Simulation summary

We ran DFT (r2SCAN) on a suspended 0.44 nm diameter [100]-oriented nanowire of tantalum carbide (Fm-3m) (wire stoichiometry Ta3C3, 6-atom 1D unit cell, alternative spin state, summed moment 0.08 μB/cell, max. local moment 0.04 μB) (remark: not checked against measurements; very sensitive to the Fermi level; another spin state competes) and found that its ballistic conductance per unit cross-sectional area along the wire at 300 K is 0.634 ×10¹⁵ S/m².
We ran PBEsol on rescaled r2SCAN geometries on a suspended 1.07 nm diameter [110]-oriented nanowire of zirconium nitride (Fm-3m) (24 atoms/cell, cell formula Zr12N12, competing NM state) (remark: not checked against measurements; another spin state competes) and found that its ballistic conductance per unit cross-sectional area along the wire at 300 K is 0.599 ×10¹⁵ S/m².